Simulation summary

According to PW6B95-D3(BJ)//ωB97X-D3(BJ), the gas-phase reaction HfCl4 + cyclo[NHSiH2NHSiH2] → Hf(cyclo[NSiH2NHSiH2])Cl3 + HCl (second reactant: a molecular model of a silazane ring of two Si; surface modeled: silicon nitride) (remark: not checked against measurements; the saddle lies below the separated products; a structure keeps a stray imaginary mode) has an activation enthalpy at 298 K (from separated reactants, singlet path) of 43.9 kJ/mol. According to PBE0-D3(BJ), the gas-phase reaction Pt(MeCp)(CH3)3 → Pt(CH3)2 + cyclo[C(CH3)CH(CH3)CHCHCH] (remark: the same calculation in ωB97M-V missed its lab check on main-group barriers) has an activation enthalpy at 298 K (one step) of 191.0 kJ/mol and an activation entropy at 298 K and 1 bar (one step) of -6 J/(mol K).